DFT results

CsRb2BiF6 (R3, #146), neutral vacancy on the fluorine sublattice (VF) (site 1 of 2), calculated in a cell of 40 atoms by r2SCAN -> net spin moment of the cell 0.999 μB, largest spin moment on one atom 0.356 μB
LiRuF6 (P312, #149), neutral interstitial hydrogen (H_{i}), calculated in a cell of 24 atoms by MS-B86bl -> net spin moment of the cell 8 μB, largest spin moment on one atom 2.101 μB
Mg3Cd3Se5Te (P3m1, #156), phosphorus incorporated on the selenium sublattice (PSe) (site 5 of 5), 1 in every 20 substituted by r2SCANh (remark: doubtful) -> net spin moment of the cell 1 μB
BaCO3 (Imm2, #44), nitrogen incorporated on the oxygen sublattice (NO) (4-fold site), 1 in every 18 substituted by r2SCAN -> net spin moment of the cell 1 μB, largest spin moment on one atom 0.583 μB
Co7Al (Fm-3m, #225), gallium incorporated on the cobalt sublattice (GaCo) (next to 12 Co), 1 in every 28 substituted by HISS (remark: doubtful) -> net spin moment of the cell 44.01 μB
SrCaAgBi (F-43m), Cd substituting for Ag, 1 in 8 by r2SCANh (remark: doubtful) -> net spin moment of the cell 1 μB
SbFeO2F2 (C2/c, #15), hafnium incorporated on the antimony sublattice (HfSb), 1 in every 6 substituted by AM05 (remark: doubtful) -> net spin moment of the cell 0.012 μB, largest spin moment on one atom 3.953 μB
alpha-MnMoO4, aluminum incorporated on the manganese sublattice (AlMn) (site 2 of 2), 25% Al doping by r2SCAN (remark: not the ground state) -> net spin moment of the cell 16 μB, largest spin moment on one atom 4.211 μB
SrFe2OSe2 (Pmmn, #59), phosphorus incorporated on the selenium sublattice (PSe), 1 in every 8 substituted by HSE06 (remark: not the ground state) -> net spin moment of the cell 33 μB, largest spin moment on one atom 3.466 μB
MgZn2S2Se (Imm2, #44), antimony incorporated on the magnesium sublattice (SbMg), 1 in every 9 substituted by r2SCAN+rVV10 -> net spin moment of the cell 1 μB, largest spin moment on one atom 0.276 μB
CrAl (Fd-3m), neutral Cr-on-Al antisite, 32-atom cell by optB88-vdW (remark: doubtful) -> net spin moment of the cell 3 μB, largest spin moment on one atom 2.283 μB
InGa3N4 (R3m), neutral Ga vacancy (site 1 of 3), 32-atom cell by r2SCAN (remark: doubtful: two programs disagree under PBEsol) -> net spin moment of the cell 3.001 μB
RbLaTl2Br6 (R3, #146), barium incorporated on the rubidium sublattice (BaRb), 1 in every 4 substituted by r2SCAN -> net spin moment of the cell 1 μB, largest spin moment on one atom 0.166 μB
InGaS3 (P61, #169), phosphorus incorporated on the sulfur sublattice (PS) (site 2 of 3), 1 in every 18 substituted by PBEsol -> net spin moment of the cell 1 μB, largest spin moment on one atom 0.359 μB
FrMnBr3 (P63/mmc), neutral Mn interstitial, 30-atom cell by r2SCAN (remark: not the ground state) -> net spin moment of the cell 33 μB, largest spin moment on one atom 4.572 μB
Ti4CrCN4 (R-3m, #166), neutral titanium-on-chromium antisite defect (TiCr), calculated in a cell of 40 atoms by HSE06 -> net spin moment of the cell 4.354 μB, largest spin moment on one atom 2.450 μB
SrCuSF (P4/nmm), Bi substituting for S, 1 in 8 by WC (remark: doubtful) -> net spin moment of the cell 0.004 μB, largest spin moment on one atom 0.000 μB
trigonal GeSb4Te7, tungsten incorporated on the antimony sublattice (WSb) (site 2 of 2), 1 in every 16 substituted by rVV10 -> net spin moment of the cell 3 μB, largest spin moment on one atom 1.732 μB
CdGeTeO6 (P312, #149), nitrogen incorporated on the oxygen sublattice (NO), 1 in every 18 substituted by r2SCAN+D3(BJ)-ATM -> net spin moment of the cell 1 μB, largest spin moment on one atom 0.735 μB
Ga2Se2Te (I41md, #109), lead incorporated on the gallium sublattice (PbGa), 1 in every 12 substituted by r2SCAN -> net spin moment of the cell 1.001 μB, largest spin moment on one atom 0.271 μB
ZrSn4S4Se6 (P3m1, #156), phosphorus incorporated on the selenium sublattice (PSe) (site 4 of 6), 1 in every 18 substituted by TM (remark: doubtful: the moment doesn't fit the electron count, so bands are partly filled on this k-mesh) -> net spin moment of the cell 0.760 μB, largest spin moment on one atom 0.108 μB
Zn2GaNO2 (Cmc21, #36), lead incorporated on the gallium sublattice (PbGa), 1 in every 6 substituted by DD-RSH-CAM (remark: doubtful) -> net spin moment of the cell 1 μB
Fr4ZnP2 (R-3m, #166), neutral vacancy on the zinc sublattice (VZn), calculated in a cell of 28 atoms by DD-RSH-CAM -> net spin moment of the cell 2 μB
MgI2 (P3m1, #156), tellurium incorporated on the iodine sublattice (TeI) (site 3 of 6), 1 in every 24 substituted by r2SCAN+D3(BJ) -> net spin moment of the cell 1 μB, largest spin moment on one atom 0.497 μB